PW6B95-D3(BJ)//ωB97X-D3(BJ) gives the gas-phase reaction Al(OH)Cl2 + H2O → Al(OH)2Cl + HCl a ΔH$_{rxn}$ at 298 K of 18.7 kJ/mol.
ωB97M-V//ωB97X-D3(BJ) gives the gas-phase ligand-exchange reaction RuH$_{2}$Cl$_{2}$ + SiH$_{4}$ → RuH$_{3}$Cl + SiH$_{3}$Cl (remark: not checked against measurements; a species has a lower, rearranged form; a species is a high-lying singlet, not what would really form) a ΔH$_{rxn}$ at 298 K of 19.4 kJ/mol, a free enthalpy of reaction Δ$_{r}$G at 100 °C and 1 bar of 15.9 kJ/mol, a free enthalpy of reaction Δ$_{r}$G at 200 °C and 1 bar of 14.7 kJ/mol, a free enthalpy of reaction Δ$_{r}$G at 300 °C and 1 bar of 13.4 kJ/mol and a free enthalpy of reaction Δ$_{r}$G at 400 °C and 1 bar of 12.1 kJ/mol.